Simulation summary

amorphous In-Ga-Zn oxide (In:Ga:Zn = 3:2:1), O atom (bonded to 3 In and 1 Ga at 1.87 to 2.27 Å), defect-free, quenched sample 1 by HSE06 on r2SCAN geometries (remark: such values missed their lab check; a learned potential made the glass; the sign means little, as η is near 1) → NQCC C_Q for ¹⁷O -3.46 MHz
RuCp adsorbed on Al-terminated RuAl(100) by optB88-vdW//rev-vdW-DF2 (remark: the same calculation in rev-vdW-DF2 missed its lab check) → formation energy E_f with respect to solid ruthenium and gaseous CH4 and H2 4.68 eV
aqueous conversion of [Al(C5H9NO2)(OH)(H2O)4]²⁺ (octahedral, singlet, ligand bound by 1 carboxyl O, protonated at amine N) to [Al(C5H8NO2)(H2O)4]²⁺ (octahedral, singlet, ligand bound by 1 amine N and 1 carboxyl O), balanced by liquid water; ligand, in any protonation state: L-prolinate by PBE0-D3(BJ)/SMD//B3LYP-D4 with no outer waters (remark: not checked against measurements) → ΔG⦵ at 25 °C 6.8 kJ/mol
surface reaction NH3(ad) → NH2(ad) + H(ad) on ethylbenzene-modified Mo(110) (1.7 molecules nm⁻²), 1.75 nm² cell, PhEt: ethylbenzene by rev-vdW-DF2 (remark: this method missed its lab check on clean surfaces' barriers; the search may have missed a lower arrangement of the layer; any barrier to entering the layer is left out) → ETS relative to the gas-phase reactant -0.16 eV
8-formula-unit anatase TiO2 cell containing 1 Ga_Ti and 1 Cl_O, lowest arrangement found, stress-free, space group P1 by HSE06 on r2SCAN+rVV10 geometries (remark: not checked against measurements) → theoretical band gap 4.04 eV
NiAl(110) (clean surface), surface Ni atom (bonded to 6 Al and 4 Ni, and to Mg of the adsorbate; 0.1 Å below the adsorbate-free surface's top heavy atom; one of 2 alike) beside intact adsorbed MgCp2, coverage 1.08 per nm² by RPBE ΔSCF on r2SCAN+rVV10 geometries (remark: its lab check passed, but had no case like this; partly dissociated, with a bond stretched by over 18%) → Fermi-referenced Ni 2p3/2 XPS binding energy calibrated to a single measured peak 852.68 eV, binding energy offset of the nickel 2p3/2 photoemission peak from the substrate's own peak -0.19 eV
dimer-reconstructed Si(100)-(2×1) surface with each dimer atom capped by one F, etch step (*Ge)SiF3 → *GeF + SiF2(g) (SiF2 leaving; once the site has reacted with 2 F2; Ge in place of two of the site's Si neighbours), 1.18 nm² cell by r2SCAN+rVV10 (remark: this method missed its lab check on barriers; other bonds change too; the products lie above the transition state; the saddle covers only part of the step) → reaction barrier 2.98 eV, maximum energy climb along the path through desorption, from any state to a later one 3.50 eV
gas-phase dissociation Ti(OMe)4(OH2)⁻ (in loosely held pieces) → Ti(OMe)3(OH2) + OCH3⁻ by ωB97M-V//ωB97X-D3(BJ) (remark: not checked against measurements) → dissociation energy (T = 0 K) 2.96 eV
hydroxylated alpha-Al2O3 (0001) carrying 15.3 × 10¹⁴ bridging OH/cm², band of the C-H stretch of CH bonded to two C and Hf (the higher in wavenumber of 2 such; 4 modes per cell) at the reacting site after the step O-H* + Hf(MeCp)2Me(OMe) → O-Hf(MeCp)2(OMe)* + CH4, 1.4 nm² cell by r2SCAN+rVV10 (remark: such values missed their lab check in r2SCAN+rVV10; the product may have lower forms) → mean harmonic wavenumber weighted by IR intensity 3220 cm^-1, ν_anh (Morse estimate) 3093 cm^-1, ω_harm (D in place of H) 2389 cm^-1
diamond (carbon), substitutional arsenic, charge +1, no free-carrier scattering, 1e20 defects/cm³ by PBEsol (partly with r2SCAN force constants) + T-matrix and Boltzmann transport (remark: the same calculation in r2SCAN missed its lab check on dopants that give free carriers; from a small supercell, whose images affect the defect strongly) → κL (300 K, defect mass perturbation only) 602 W/mK, lattice thermal conductivity at 300 K with defect scattering from force-constant changes only 1290 W/mK
alpha-quartz silica (space group #154), complex formed by a gallium-for-silicon substitution and a hydrogen interstitial, charge -1, spin 1/2, about C1 symmetry, nucleus: O with 2 Si at 1.61 to 1.62 Å, 3.27 Å from the atom with the most spin by PBEsol on HSE06 geometries (remark: this charge is never the stable one) → isotropic part of the ¹⁷O hyperfine tensor -16.7 MHz, anisotropic ¹⁷O hyperfine coupling constant b (A∥ = a + 2b) -1.42 MHz, CQ(¹⁷O) -5.09 MHz, atomic spin population (Voronoi partitioning) 0.024 electrons
gallium-doped wurtzite Al0.75Sc0.25N (8.33% of cation sites), (0001) film at +2% biaxial strain, one quasi-random Al32Sc12Ga4N48 cell, single domain by r2SCAN+rVV10 (remark: not checked against measurements) → C11 306 GPa, C12 131 GPa, C13 124 GPa, C33 208 GPa, C44 115 GPa
gas-phase reaction GaMe2(OSiMe3) → GaMe2 + OSiMe3 by ωB97M-V//PBE0-D3(BJ) (remark: not checked against measurements) → bond dissociation enthalpy, ΔH_298 469.1 kJ/mol, Gibbs free energy change of the reaction at 298 K and 1 bar 419 kJ/mol, Gibbs free energy change of the reaction at 500 K and 1 bar 382 kJ/mol, Gibbs free energy change of the reaction at 700 K and 1 bar 346 kJ/mol
clean (0001) facet of Ru, reaction [C4H9S]* + HfCl4 → Cl* + [C4H9S]HfCl3 at a full inhibitor layer of butanethiol (bound by BuSH → C4H9S* + ½ H2; 5.7 per nm²), less one molecule per cell,, 1.57 nm² cell by optB88-vdW//r2SCAN+rVV10 (remark: not checked against measurements; the separated products may be too high) → overall energy change of reaction from isolated reactants to isolated products 0.95 eV
amorphous InGaZnO4, O atom (bonded to 1 Ga and 2 Zn; to 1 Ga and 3 Zn without the defect; 3.01 Å from the defect) at interstitial H (charge +1; as a hydroxyl; nearest metals Ga at 2.3 Å, Zn at 2.4 Å, Zn at 2.6 Å, In at 2.8 Å and In at 2.8 Å) by HSE06 on r2SCAN geometries (remark: such values missed their lab check; a learned potential made the glass; includes a lasting rearrangement of the glass) → NQCC C_Q for ¹⁷O 5.48 MHz
bare Cu(111), C atom (bonded to 2 H and 2 C; one of 2 alike) of intact adsorbed BuSH, coverage 1.14 per nm² by r2SCAN on r2SCAN+rVV10 geometries → Q_Bader of C (ground state) 0.05 e, peak-to-peak variation of the initial-state carbon 1s shift among like atoms 0.27 eV